Simulation summary

Q: What does r2SCAN with HSE06 band edges give for a vacancy on the Sr sublattice in PbFCl-type strontium chloride fluoride (in the growth that favours it most)?
A: The E_f(q = +2, E_F = E_VBM) is 3.31 eV, the E_f(q = +1, E_F = E_VBM) is 3.97 eV, the E_f(q = 0, E_F = E_VBM) is 4.75 eV, the E_f(q = -1, E_F = E_VBM) is 6.61 eV and the E_f(q = -2, E_F = E_VBM) is 8.03 eV.

Task: estimate the r2SCAN result for a randomly substituted solid solution of Sr3Al2SnSi (Immm).
Answer: average Al–Sn bond length 2.72 Å and average Al–Si bond length 2.53 Å

Q: What does r2SCAN with HSE06 band edges give for Sr vacancy in tetragonal SrHfO3 (I4/mcm) (remark: The perfect crystal gains by a distortion that a defect or a carrier set off in another calculation, so it is probably unstable at 0 K, and these numbers are for the undistorted form)?
A: The number of unpaired electrons per defect of charge +2 is 0.00, the number of unpaired electrons per defect of charge -1 is 1 and the number of unpaired electrons per defect of charge -2 is 0.00.

Q: What does r2SCAN give for a dilute solid solution of ruthenium in η2-CuAl (remark: it replaces Cu; with a chemical potential of -0.32 eV for the replaced atom)?
A: The solution enthalpy referenced to the pure solute element is -1.35 eV.

Task: estimate the PBE0 result for the Mg–Zr complex (Mg_Hf–Zr_Hf) in hafnium(IV) oxide (HfO2) (Pca21).
Answer: complex binding energy (> 0 is attractive) for (Mg_Hf–Zr_Hf)^{2-} formed from Mg_Hf^{2-} + Zr_Hf^{0} 0.04 eV

Q: What does r2SCAN give for the (001) facet of CaIr2ZnSi (P4/nmm) (Si-terminated, with 2 Ir beneath)?
A: The vacuum work function is 4.93 eV.

Task: estimate the HSE06 result for a random alloy of B0.75Al0.25N (P63/mmc) (remark: The cell didn't keep the structure that is given, since its atoms moved up to 1.1 Å from their sites, so its values are those of a distorted form).
Answer: calculated band-gap energy (incl. SOC) 3.92 eV

Task: estimate the r2SCAN result for the (101) facet of SrPdAgGe2 (I-4m2) (Ag-terminated, with Ge beneath).
Answer: vacuum work function 4.63 eV

Q: What does r2SCAN+U give for the (010) surface of BaFe2(P2O7)F2 (Pmmn) (ending in half a plane of Fe over O)?
A: The magnetization integrated within the sphere around each topmost Fe atom is 3.33 Bohr magnetons.

Task: estimate the r2SCAN result for the (100) facet of Sr2AuAl7 (P4mm) (SrAuAl3-terminated, with SrAl4 beneath).
Answer: vacuum work function 3.79 eV

Q: What does r2SCAN+rVV10 with HSE06 band edges give for Se on Cd's site in MgCdSe2 (P3m1) (remark: further charges may be stable)?
A: The free-to-bound emission linewidth at 300 K (electron capture in charge state +1) is 0.43 eV.

Task: estimate the r2SCAN result for a random alloy of Fe0.5Mn0.5Si (P213).
Answer: average sphere-integrated spin moment magnitude per Fe atom 1.22 Bohr magnetons, average sphere-integrated spin moment magnitude per Mn atom 2.18 Bohr magnetons and average sphere-integrated spin moment magnitude per Si atom 0.10 Bohr magnetons